Within DFT-LDA, CdMgLi₂N₂ (R3m) is found to have a theoretical energy gap of 0.6 eV.

Within MACE-MPA-0 (machine-learned potential), Bi₂BaO₄ (Cmcm) is found to have a formation energy per atom of -1.8 eV atom⁻¹.

Within BLYP, CuZrSi₂ (P4/nmm) is found to have a DOS within ~0.2 eV of EF of 0.425 states/eV per atom.

SnZnCu₂S₂TeSe (Cm) was studied in HSE06 hybrid DFT, where its formation energy per atom equals -0.5 eV atom⁻¹.

Pb₂GeSSe₂ (Imm2) was studied in r2SCAN meta-GGA, where its lowest optical phonon frequency at Γ (imaginary shown as negative) equals -103.7 cm⁻¹.

Al₄Li₃Sr₂Si (P-4m2) was studied in MACE-MPA-0 (machine-learned potential), where its lowest optical phonon frequency at Γ (imaginary shown as negative) equals 66.27 cm⁻¹.

B₂NP (Pmn2₁) was studied in r2SCAN meta-GGA, where its a-axis length equals 2.880 Å, its lattice parameter b equals 5.065 Å, its lattice parameter c equals 4.743 Å, its ρ equals 3.197 g/cm^3 and its average nearest-neighbour interatomic distance equals 1.682 Å.

Within BLYP, Y₂GaScInN₅ (Cm) is found to have a theoretical energy gap of 1.6 eV.